HSE06@PBE gives a free-standing 2D crystal of YCl3 (yttrium trichloride) (-1.5% in-plane biaxial strain) a theoretical min. direct gap of 6.645 eV. PBE0@PBE gives cubic ZrI4 (zirconium(IV) iodide) (space group P-43m, no. 215) (under biaxial strain of -2% in the (001) plane) a theoretical min. direct gap of 4.566 eV. DFT (PBE) gives a free-standing 2D crystal of ordered InSe0.75S0.25 (+4% in-plane biaxial strain) a theoretical min. direct gap of 0.947 eV. HSE06 hybrid DFT predicts that GeTiO4 (space group Cmmm) (on the lattice of GeSiO4) has a theoretical min. direct gap of 3.220 eV.